Simulation summary

Calculations on Mg on Ga's site next to interstitial Ga in β-Ga2O3 (space group C2/m) (charge +2, on the Ga site with 4 O at 1.84 to 1.87 Å and the Ga site with 6 O at 1.94 to 2.07 Å) with r2SCAN (remark: such values missed their lab check, which had only other elements) yield an initial-state chemical shift of the gallium 2p binding energy for one atom 1.1 Å from the centre of the defect, referenced to the perfect lattice of 1.48 eV, an initial-state chemical shift of the gallium 2p binding energy for one atom 2.0 Å from the centre of the defect, referenced to the perfect lattice of 1.22 eV and an initial-state chemical shift of the gallium 2p binding energy for one atom 4.2 Å from the centre of the defect, referenced to the perfect lattice of 1.21 eV.